With PBE+D3(BJ), we obtain for MgK2H4 (No. 139) (+1.2% (001) biaxial strain) an E(ε) − E(0) of 0.784 meV per atom and a mean in-plane stress (negative in compression) of 0.666 GPa.

Calculations on HfZr3O8 (P-4m2) (-0.75% biaxial strain in the (001) plane) with GGA-PBEsol yield an E(ε) − E(0) of 2.411 meV per atom and a mean in-plane stress (negative in compression) of -4.458 GPa.

With WC, we obtain for ZnCdS2 (No. 156) (+2% equibiaxial strain in (0001), other strain components zero) an E(ε) − E(0) of 7.183 meV per atom and a mean in-plane stress (negative in compression) of 2.739 GPa.

Calculations on Ti2LaKO6 (No. 123) (+3% equibiaxial strain in (100), other strain components zero) with PET-OMat-S (machine-learned potential) yield an E(ε) − E(0) of 26.04 meV per atom and a mean in-plane stress (negative in compression) of 10.51 GPa.

Calculations on AlGaP2 (No. 115) (+2.4% equibiaxial strain in (110), other strain components zero) with GFN1-xTB (tight binding) yield an E(ε) − E(0) of 11.58 meV per atom and a mean in-plane stress (negative in compression) of 3.343 GPa.

With GGA-PBEsol, we obtain for TaP (I41md) (+2.25% shear strain between [100] and [001]) an E(ε) − E(0) of 2.727 meV per atom and a τ of 2.532 GPa.

Calculations on KRbAl2Ge2O8 (P3) (+1% biaxial strain in the (0001) plane) with r²SCAN yield an E(ε) − E(0) of 0.833 meV per atom and a mean in-plane stress (negative in compression) of 1.094 GPa.

With SevenNet-0 (machine-learned potential), we obtain for thortveitite-type manganous pyrophosphate (+0.5% (100) biaxial strain) an E(ε) − E(0) of 0.316 meV per atom and a mean in-plane stress (negative in compression) of 0.849 GPa.

Calculations on MoWS2Te2 (No. 156) (-3% equibiaxial strain in (0001), other strain components zero) with PBE+D3(BJ) yield an E(ε) − E(0) of 28.73 meV per atom and a mean in-plane stress (negative in compression) of -7.689 GPa.

Calculations on La4LuSc3O12 (P-1) (+2% uniaxial strain along [001]) with GGA-PBEsol yield an E(ε) − E(0) of 2.751 meV per atom and a uniaxial stress (+ tensile, − compressive) of 3.407 GPa.

Calculations on Al2NP (No. 156) (+2% (0001) biaxial strain) with PBEsol+D3(BJ) yield an E(ε) − E(0) of 7.457 meV per atom and a mean in-plane stress (negative in compression) of 4.074 GPa.

Calculations on NbWSe2Te2 (No. 156) (+1.6% (0001) biaxial strain) with rev-vdW-DF2 yield an E(ε) − E(0) of 5.726 meV per atom and a mean in-plane stress (negative in compression) of 2.464 GPa.

With LDA, we obtain for α-GeTe (R3m) (+1.6% biaxial strain in the (11-20) plane) an E(ε) − E(0) of 3.962 meV per atom and a mean in-plane stress (negative in compression) of 1.465 GPa.

With LDA, we obtain for Sn2In3 (No. 69) (+2.4% (001) biaxial strain) (remark: doubtful) an E(ε) − E(0) of 2.747 meV per atom.

Calculations on Al3P2As (C222) (+2.4% biaxial strain in the (001) plane) with GFN1-xTB (tight binding) yield an E(ε) − E(0) of 6.899 meV per atom and a mean in-plane stress (negative in compression) of 2.087 GPa.

Calculations on Ti8C5 (No. 166) (+0.5% (0001) biaxial strain) with GFN1-xTB (tight binding) yield an E(ε) − E(0) of 0.714 meV per atom and a mean in-plane stress (negative in compression) of 1.727 GPa.

With PET-OMat-S+D3(BJ) (machine-learned potential), we obtain for Sn4GeS5Se5 (No. 156) (-4.5% (0001) biaxial strain) an E(ε) − E(0) of 43.22 meV per atom and a mean in-plane stress (negative in compression) of -6.944 GPa.

Calculations on gamma-ferrous orthosilicate (No. 227) (+3% (001) biaxial strain) with GGA-PBE (remark: doubtful) yield an E(ε) − E(0) of 14.60 meV per atom.

Calculations on Zn2SeTe (No. 156) ([11-20]–[1-100] shear strain: +4.5%) with PET-OMAD-S (machine-learned potential) yield an E(ε) − E(0) of 3.949 meV per atom and a τ of 1.110 GPa.

With PET-OMat-S+D3(BJ) (machine-learned potential), we obtain for NbTaLa2O8 (No. 5) (-2.25% equibiaxial strain in (100), other strain components zero) an E(ε) − E(0) of 13.07 meV per atom and a mean in-plane stress (negative in compression) of -7.198 GPa.

With MACE-MPA-0 (machine-learned potential), we obtain for Al2Ga2N3P (No. 8) (uniaxial strain ∥ [010]: +2.4%) an E(ε) − E(0) of 3.756 meV per atom and a uniaxial stress (+ tensile, − compressive) of 3.678 GPa.

With rigid-ion Morse (force field), we obtain for zinc metagermanate (ZnGeO3) (No. 15) (uniaxial strain ∥ [001]: +3.6%) an E(ε) − E(0) of 7.245 meV per atom and a uniaxial stress (+ tensile, − compressive) of 5.088 GPa.

With GGA-PBEsol, we obtain for a nanosheet of Ti2Hf2S4TeSe3 (uniaxial strain ε_xx = +1.5%, x ∥ shortest lattice vector) an E(ε) − E(0) of 1.612 meV per atom and a uniaxial stress (tension positive) of 1.004 N/m.

With GGA-PBE, we obtain for wurtzite aluminium nitride (uniaxial strain ∥ [11-20]: +1.6%) an E(ε) − E(0) of 2.615 meV per atom and a uniaxial stress (+ tensile, − compressive) of 4.840 GPa.

With PET-OMat-S (machine-learned potential), we obtain for Al4In2NP5 (No. 8) (uniaxial strain ∥ [100]: +0.75%) an E(ε) − E(0) of 0.387 meV per atom and a uniaxial stress (+ tensile, − compressive) of 0.829 GPa.

Calculations on MnFeSSe (No. 160) (+2.4% equibiaxial strain in (10-10), other strain components zero) with MACE-MPA-0 (machine-learned potential) yield an E(ε) − E(0) of 9.452 meV per atom and a mean in-plane stress (negative in compression) of 3.500 GPa.

Calculations on tetragonal BiOBr (P4/nmm) (+1.6% biaxial strain in the (001) plane) with MACE-MPA-0+D3(BJ) (machine-learned potential) yield an E(ε) − E(0) of 4.745 meV per atom and a mean in-plane stress (negative in compression) of 2.277 GPa.

With Stillinger-Weber (force field), we obtain for Zn2HgCdS4 (No. 156) (-1% (0001) biaxial strain) an E(ε) − E(0) of 2.029 meV per atom and a mean in-plane stress (negative in compression) of -1.458 GPa.

Calculations on Ga3AsP2O12 (No. 5) (-1.6% (001) biaxial strain) with r²SCAN yield an E(ε) − E(0) of 2.099 meV per atom and a mean in-plane stress (negative in compression) of -1.201 GPa.

Calculations on hexagonal close-packed titanium (-2.4% equibiaxial strain in (0001), other strain components zero) with SevenNet-0 (machine-learned potential) yield an E(ε) − E(0) of 13.28 meV per atom and a mean in-plane stress (negative in compression) of -5.207 GPa.

With GGA-PBE, we obtain for Na2In2S3 (C2/m) (-0.8% biaxial strain in the (010) plane) an E(ε) − E(0) of 0.752 meV per atom and a mean in-plane stress (negative in compression) of -0.504 GPa.

With GGA-PBEsol, we obtain for cubic yttrium(III) oxide (+2.4% (001) biaxial strain) an E(ε) − E(0) of 10.60 meV per atom and a mean in-plane stress (negative in compression) of 4.885 GPa.